Calculated properties

HSE06 run on B5 I1 O9 Ra2 in Pnn2, I vacancy defect (Vac_I), site multiplicity 2, Wyckoff letter b, coordinates 0, 0.5, -0.13 finished: charge-state transition level (+/0) referenced to the VBM = 3.58 eV, charge-state transition level (+/0) under the CBM = 1.77 eV, charge-state transition level (0/−) referenced to the VBM = 5.08 eV, charge-state transition level (0/−) under the CBM = 0.27 eV
r2SCAN+rVV10 with HSE06 band edges run on F1 O3 P1 Sn1 in P2_1/c, Li atom occupying a Sn lattice site (Li_Sn) (remark: further charges may be stable) finished: charge-state transition level (0/−) referenced to the VBM = 1.29 eV, charge-state transition level (0/−) under the CBM = 3.16 eV
r2SCAN+rVV10 with HSE06 band edges run on cinnabar-type HgSe in P3221, interstitial H, in the growth that favours it most (remark: further charges may be stable) finished: formation energy at the VBM for charge state +1 = 0.45 eV, formation energy at the VBM for charge state -1 = 3.15 eV
r2SCAN+rVV10 with HSE06 band edges run on K1 Nd1 S2 in R-3m, Pm atom occupying a Nd lattice site (Pm_Nd) finished: number of unpaired spins in the +1 charge state (4f electrons not counted) = 1, number of unpaired spins in the 0 charge state (4f electrons not counted) = 0.00
r²SCAN run on Ba2 La1 O6 Sb1 in R-3, (10-11)-oriented surface, top layer half a plane of La, then O finished: energy of occupied surface states above the valence band maximum = 0.15 eV, depth of empty surface states below the conduction band minimum = 2.54 eV, directionally averaged tensile surface stress = 0.9 N/m
r²SCAN run on Cr1 N2 W1 in Amm2, (011)-oriented surface, top layer 2 N, then W finished: electron work function = 5.22 eV
r2SCAN with HSE06 band edges run on Ca2 Mg1 O3 in P-3m1, Ca vacancy defect (Vac_Ca) finished: no-phonon line energy for electron trapping by the defect in charge state -1 = 4.18 eV, Franck-Condon shift dFC for capture of an electron by a center of charge -1 = 1.20 eV, average vibrational quantum for electron capture by a centre of charge -1 = 54 meV, lower bound on the Huang–Rhys factor S for electron capture in charge state -1 = 22.2, classical barrier for nonradiative electron capture in the -1 charge state = 1.85 eV, emission maximum assuming radiative electron capture by a center of charge -1 = 2.98 eV
r2SCAN+rVV10 with HSE06 band edges run on As1 In1 Te1 Zn1 in R3m, F atom occupying a Te lattice site (F_Te) (remark: further charges may be stable) finished: charge-state transition level (+/−) referenced to the VBM = 0.97 eV, charge-state transition level (+/−) under the CBM = 0.04 eV